r²SCAN+rVV10 run on Cd₅SeS₄ [R3m, no. 160] finished: crystal density = 4.98 g/cm³, formation energy with respect to competing phases = 7 meV atom⁻¹, crystal binding energy relative to isolated atoms = 2.93 eV/atom
DFT-r2SCAN run on Sc-Pd-Zn compound ScPdZn₂ [Fm3̄m, no. 225] finished: crystal density = 7.58 g/cm³, crystal binding energy relative to isolated atoms = 3.33 eV/atom, total DOS at the Fermi energy = 0.372 per eV per atom
r²SCAN+rVV10 run on Sn(SCN)F [Pnma, no. 62] finished: crystal density = 3.35 g/cm³, formation energy with respect to competing phases = 247 meV atom⁻¹, crystal binding energy relative to isolated atoms = 4.64 eV/atom
DFT-r2SCAN run on niobium vanadium phosphide (NbVP) [Pnma, no. 62] finished: crystal density = 6.94 g/cm³, formation energy with respect to competing phases = -87 meV atom⁻¹, crystal binding energy relative to isolated atoms = 5.82 eV/atom, total DOS at the Fermi energy = 0.60 per eV per atom
r²SCAN+rVV10 run on cubic BaZrO₃ [Pm3̄m, no. 221] finished: crystal density = 6.22 g/cm³, formation energy with respect to competing phases = -54 meV atom⁻¹, crystal binding energy relative to isolated atoms = 7.00 eV/atom [measured: density = 6.26 g/cm³ (cubic, theoretical density)]
DFT-r2SCAN run on Nb-V-Ga compound Nb₁₈VGa₁₁ [C2, no. 5] finished: crystal density = 8.20 g/cm³, formation energy with respect to competing phases = 48 meV atom⁻¹, crystal binding energy relative to isolated atoms = 5.42 eV/atom, total DOS at the Fermi energy = 0.42 per eV per atom
DFT-r2SCAN run on bismuth gallium oxide (BiGaO₄) [Cmmm, no. 65] finished: crystal density = 8.07 g/cm³, formation energy with respect to competing phases = 80 meV atom⁻¹, crystal binding energy relative to isolated atoms = 4.10 eV/atom, total DOS at the Fermi energy = 0.01 per eV per atom
DFT-r2SCAN run on FeCrTeO₆ [P4₂nm, no. 102] finished: crystal density = 5.78 g/cm³, formation energy with respect to competing phases = 0 meV atom⁻¹, crystal binding energy relative to isolated atoms = 4.71 eV/atom
DFT-r2SCAN run on B1 CaPo finished: crystal density = 5.92 g/cm³, formation energy with respect to competing phases = -428 meV atom⁻¹, crystal binding energy relative to isolated atoms = 3.77 eV/atom [measured: density = 6.04 g/cm³ (halite type)]
r²SCAN+U run on lutetium manganese zirconium oxide (Lu₂MnZrO₆) [P2₁/c, no. 14] finished: crystal density = 7.91 g/cm³, formation energy with respect to competing phases = 74 meV atom⁻¹
r²SCAN+rVV10 run on iridarsenite (IrAs₂) finished: crystal density = 10.83 g/cm³, formation energy with respect to competing phases = -126 meV atom⁻¹, crystal binding energy relative to isolated atoms = 5.12 eV/atom [measured: density = 10.86 g/cm³ (300 K)]
r²SCAN+rVV10 run on Na3SmBr6 [R3] finished: crystal density = 3.80 g/cm³, formation energy with respect to competing phases = 25 meV atom⁻¹
r²SCAN+rVV10 run on yttrium aluminum oxide (YAlO₃) [P6₃cm, no. 185], no spin finished: crystal density = 4.70 g/cm³, crystal binding energy relative to isolated atoms = 6.91 eV/atom [measured: YAlO3 (perovskite, Pnma): density = 5.37 g/cm³ (single crystal)]
DFT-r2SCAN run on hexagonal WC, no spin finished: crystal density = 15.61 g/cm³, crystal binding energy relative to isolated atoms = 7.97 eV/atom, total DOS at the Fermi energy = 0.136 per eV per atom [measured: WC (P-6m2): density = 15.8 g/cm³ (ceramic, sintered); WC (hexagonal, P-6m2): cohesive energy = 8.31 eV per atom (atomization energy from thermochemical data at 298 K)]
DFT-r2SCAN run on Ca24Hf3RuO32 [Pm-3m] finished: crystal density = 4.08 g/cm³, formation energy with respect to competing phases = 12 meV atom⁻¹, crystal binding energy relative to isolated atoms = 5.99 eV/atom
DFT-r2SCAN run on B1 SrTe finished: crystal density = 4.74 g/cm³, formation energy with respect to competing phases = -338 meV atom⁻¹, crystal binding energy relative to isolated atoms = 4.07 eV/atom [measured: density = 4.83 g/cm³ (rock-salt), cohesive energy = 660 kJ/mol (heats of formation)]
r²SCAN+rVV10 run on strontium vanadium oxide (Sr₂V₃O₉) [Cc, no. 9] finished: crystal density = 4.30 g/cm³, formation energy with respect to competing phases = -7 meV atom⁻¹, crystal binding energy relative to isolated atoms = 6.16 eV/atom
DFT-r2SCAN run on niobium boride (Nb₅B₆) [Cmmm, no. 65] finished: crystal density = 7.40 g/cm³, crystal binding energy relative to isolated atoms = 7.14 eV/atom, total DOS at the Fermi energy = 0.266 per eV per atom
DFT-r2SCAN run on gallium tin osmium oxide (Ga₁₆Sn₇OsO₃₂) [Cm, no. 8] finished: crystal density = 5.34 g/cm³, formation energy with respect to competing phases = 174 meV atom⁻¹, crystal binding energy relative to isolated atoms = 4.71 eV/atom
r²SCAN+rVV10 run on Ag16InGa8Al7Te32 [I-4] finished: crystal density = 5.68 g/cm³, formation energy with respect to competing phases = 0 meV atom⁻¹, crystal binding energy relative to isolated atoms = 3.20 eV/atom
DFT-r2SCAN run on barium gadolinium indium selenide (Ba₂GdInSe₅) [Cmc2₁, no. 36] finished: crystal density = 5.67 g/cm³, formation energy with respect to competing phases = -6 meV atom⁻¹, crystal binding energy relative to isolated atoms = 4.49 eV/atom
r²SCAN+rVV10 run on strontium zinc oxide (SrZnO₂) [Pnma, no. 62] finished: crystal density = 5.66 g/cm³, formation energy with respect to competing phases = -14 meV atom⁻¹, crystal binding energy relative to isolated atoms = 4.71 eV/atom
r²SCAN+rVV10 run on neodymium gallium selenide (Nd₅GaSe₄) [I4/m, no. 87] finished: crystal density = 6.83 g/cm³, formation energy with respect to competing phases = 0 meV atom⁻¹, total DOS at the Fermi energy = 0.33 per eV per atom
r²SCAN+rVV10 run on Cu4MnTe4 [P-3m1] finished: crystal density = 6.83 g/cm³, formation energy with respect to competing phases = 62 meV atom⁻¹, crystal binding energy relative to isolated atoms = 3.46 eV/atom, total DOS at the Fermi energy = 0.37 per eV per atom